{"compound": "FeI2", "space_group": "P-3m1", "system": "sheet, 3 layers", "method": "DFT-r2SCAN", "workfunction [eV]": 5.1}
{"compound": "NbW2Si6", "space_group": "C2/m", "system": "(110) facet, 8.6 Å film", "method": "DFT-PBEsol", "workfunction [eV]": 4.8}
{"compound": "titanium(III) oxide", "space_group": "R-3c", "system": "(0001) facet, 11.5 Å film", "method": "DFT-r2SCAN", "workfunction [eV]": 3.4, "experimental value": "Ti2O3 (R-3c): work function = 3.9 eV (single crystal, (10-12) face, UHV cleaved)"}
{"compound": "Ta2NbC3", "space_group": "C2/m", "system": "(100) facet, 13.3 Å film", "method": "PW91", "workfunction [eV]": 3.4}
{"compound": "Sn5Sb", "space_group": "Cm", "system": "(010) facet, 6.0 Å film", "method": "rev-vdW-DF2", "workfunction [eV]": 4.2}
{"compound": "TaSnSe4", "space_group": "P2/m", "system": "atomically thin sheet, 1 layer", "method": "DFT-PBE", "workfunction [eV]": 5.3}
{"compound": "half-Heusler ZrPdSn", "system": "(110) facet, 11.2 Å film", "method": "DFT-PBEsol", "workfunction [eV]": 4.2}
{"compound": "MnP-type PdGe", "space_group": "Pnma", "system": "(001) surface, 9.3 Å film", "method": "DFT-PBE", "workfunction [eV]": 4.2}
{"compound": "Cu3Al2", "space_group": "C2/m", "system": "(001) surface, 12.7 Å film", "method": "DFT-PBEsol", "workfunction [eV]": 4.3}
{"compound": "WAl12", "space_group": "Im-3", "system": "(001) facet, 7.5 Å film", "method": "DFT-PBEsol", "workfunction [eV]": 4.1}
{"compound": "NiCu5", "system": "thin film exposing the (010) face, about 11 Å thick", "method": "optB88-vdW", "workfunction [eV]": 4.6}
{"compound": "TiPdSi2", "space_group": "P2_1/m", "system": "(010) facet, 5.3 Å film", "method": "DFT-r2SCAN", "workfunction [eV]": 4.5}
{"compound": "MgZn3O4", "system": "thin film exposing the (010) face, about 8 Å thick ({110} on the underlying tetragonal axes), with Cu for the outermost Zn", "method": "DFT-PBE", "workfunction [eV]": 6.1}
{"compound": "rock-salt scandium monoselenide", "space_group": "Fm-3m", "system": "(001) facet, 8.1 Å film", "method": "DFT-PBE", "workfunction [eV]": 2.9}
{"compound": "NiZn", "system": "thin film exposing the (110) face, about 8 Å thick", "method": "DFT-PBEsol", "workfunction [eV]": 4.6}
{"compound": "rutile tungsten dioxide", "space_group": "P4_2/mnm", "system": "(100) facet, 12.5 Å film", "method": "DFT-r2SCAN", "workfunction [eV]": 5.9, "experimental value": "WO2 (P21/c): work function = 4.95 eV"}